Q: What does r2SCAN+rVV10 give for antipolar orthorhombic Pbca Hf₀.₅Zr₀.₅O₂ with an aluminum cation fraction of 6.25% and a compensating oxygen-vacancy concentration of 1.56% of O sites (clamped to the polar phase's (001) plane at -1% biaxial strain, in its own lowest orientation, one quasi-random Hf15Zr15Al2O63 cell)?
A: The mean Bader charge of Al is 2.59 e, the mean Bader charge of Hf is 2.73 e, the mean Bader charge of Zr is 2.68 e and the mean Bader charge of O is -1.37 e.

Task: estimate the HSE06 (relaxed in HSE06) result for an O vacancy in amorphous In-Ga-Zn oxide (In:Ga:Zn = 4:2:3) (remark: a learned potential made the glass; not checked against measurements).
Answer: standard deviation over sites of the lowest single-hop barrier (charge +2, the vacancy moves) 0.33 eV

Task: estimate the LAK on r2SCAN geometries result for an O atom (bonded to 3 Ga; 3.30 Å from the defect) at interstitial H (charge +1; as a hydroxyl; nearest metals Ga at 2.3 Å, Ga at 2.6 Å, In at 2.7 Å, Ga at 2.9 Å and Ga at 3.1 Å) in low-density amorphous InGaZnO₄ (4.75 g/cm³) (remark: such values missed their lab check; a learned potential made the glass; includes a lasting rearrangement of the glass).
Answer: quadrupole coupling C_Q of ¹⁷O 5.29 MHz

Q: What does RPBE on rescaled PBEsol geometries give for the (11 -1 1) facet of copper (Cu) (Fm-3m, cubic) (unreconstructed, vicinal to (100)) (remark: not checked against measurements)?
A: The work function is 4.28 eV.

Task: estimate the transition-state theory on RPBE//r2SCAN+rVV10 result for the reaction SiH2Cl2(g) → SiH2Cl* + Cl* (dissociative adsorption; SiH2Cl goes to the Si atom and Cl to the Ge atom) at neighbouring atoms of two dimers in one row (bare Si and bare Ge) on otherwise H-covered Si(001)-2×1 (2.36 nm² cell) (remark: r2SCAN+rVV10 missed its lab check on barriers).
Answer: log10 of the rate of crossing the barrier in s⁻¹ (from the gas at 1 Torr, per free site, 400 °C) -1.9, log10 of the rate of crossing the barrier in s⁻¹ (from the gas at 1 Torr, per free site, 600 °C) -1.1, log10 of the rate of crossing the barrier in s⁻¹ (from the gas at 1 Torr, per free site, 800 °C) -0.6 and log10 of the rate of crossing the barrier in s⁻¹ (from the gas at 1 Torr, per free site, 1000 °C) -0.1

Task: estimate the r2SCAN+rVV10 result for the polar Pca2₁ phase of ZrO₂ with 9.38 cat.% Y and 9.38 cat.% V (stress-free, one quasi-random Zr26Y3V3O64 cell) (remark: not checked against measurements; the polar phase is strongly distorted).
Answer: lattice constant a 5.328 Å, lattice constant b 5.059 Å and lattice constant c 5.103 Å

Q: What does ωB97M-V//ωB97X-D3(BJ) give for gaseous MoCpBr (name: bromo(cyclopentadienyl)molybdenum)?
A: The ground-state spin multiplicity is 3.

Task: estimate the r2SCAN+rVV10 result for a TiO₂/ZrO₂ superlattice (rutile phase, (100) stacking) (5 and 1 cation planes in turn, stress-free, space group P2, the ideal rutile cell's axes) (remark: not checked against measurements; the rutile cell can't hold a distortion that may lower it; functionals disagree on how polar it is; undoped rutile TiO2 comes out much too soft).
Answer: mean polar displacement of Ti along a 0.000 Å, mean polar displacement of Ti along b 0.000 Å and mean polar displacement of Ti along c 0.071 Å